{"formula": "LiYZr2O6 (lithium yttrium zirconium oxide)", "sg": "Pmn21", "xc": "r2SCAN", "net moment [μB/atom]": 0.00}
{"formula": "Tm4MgS7 (thulium magnesium sulfide)", "sg": "P63", "xc": "r2SCAN", "remark": "4f moments left out", "net moment [μB/atom]": 0.00}
{"formula": "W3Al", "sg": "P4/mmm", "xc": "PBE", "net moment [μB/atom]": 0.00}
{"formula": "TlAgCd2S4 (thallium silver cadmium sulfide)", "sg": "I-4", "xc": "PBEsol", "net moment [μB/atom]": 0.00}
{"formula": "MgTeO3", "sg": "P21/c", "xc": "PBE", "net moment [μB/atom]": 0.00}
{"formula": "Ba2GaTaO6 (barium gallium tantalum oxide)", "sg": "Cmcm", "xc": "r2SCAN", "net moment [μB/atom]": 0.00}
{"formula": "Ta3WC3 (tantalum tungsten carbide)", "sg": "R3m", "xc": "r2SCAN+rVV10", "net moment [μB/atom]": 0.00}
{"formula": "ScSn2NbO6", "sg": "R3", "xc": "r2SCAN+rVV10", "net moment [μB/atom]": 0.00}
{"formula": "H6MgMoO6", "sg": "P1", "xc": "r2SCAN+U+rVV10", "remark": "the magnetic order is undecided", "net moment [μB/atom]": 0.14}
{"formula": "MoO5P", "sg": "P4/n", "xc": "r2SCAN+U+rVV10", "remark": "the magnetic order is undecided", "net moment [μB/atom]": 0.14}
{"formula": "La2FeCrO6", "sg": "P21/c", "xc": "r2SCAN", "net moment [μB/atom]": 0.20}
{"formula": "Na3PrS3 (sodium praseodymium sulfide)", "sg": "R-3c", "xc": "r2SCAN", "remark": "4f moments left out", "net moment [μB/atom]": 0.00}
{"formula": "BaRh2Pb2", "sg": "I4/mmm", "xc": "r2SCAN", "net moment [μB/atom]": 0.00}
{"formula": "Th3IrAs2 (thorium iridium arsenide)", "sg": "P4/nmm", "xc": "r2SCAN", "net moment [μB/atom]": 0.00}
{"formula": "Tl4SnTe3 (thallium tin telluride)", "sg": "I4/mcm", "xc": "PBE", "net moment [μB/atom]": 0.00}
{"formula": "Li6CuN3 (lithium copper nitride)", "sg": "P2/c", "xc": "r2SCAN", "net moment [μB/atom]": 0.00}
{"formula": "Cl2H2O4S", "sg": "Cm", "xc": "r2SCAN+D4", "net moment [μB/atom]": 0.00}
{"formula": "Fe9O10", "sg": "P-1", "xc": "r2SCAN+U", "net moment [μB/atom]": 0.11}
{"formula": "SrCuH3 (strontium copper hydride)", "sg": "Pm-3m", "xc": "r2SCAN", "net moment [μB/atom]": 0.00}
{"formula": "Rb2CoGaS4 (rubidium cobalt gallium sulfide)", "sg": "C2", "xc": "r2SCAN", "net moment [μB/atom]": 0.00}
{"formula": "AlReO4", "sg": "C2/m", "xc": "r2SCAN", "net moment [μB/atom]": 0.00}
{"formula": "Li4Si3O8", "sg": "I-4", "xc": "r2SCAN", "net moment [μB/atom]": 0.00}
{"formula": "MnCoPt2", "sg": "P4/mmm", "xc": "r2SCAN", "net moment [μB/atom]": 0.00}
{"formula": "calcium magnesium silicide (CaMgSi)", "sg": "Pnma", "xc": "r2SCAN", "net moment [μB/atom]": 0.00}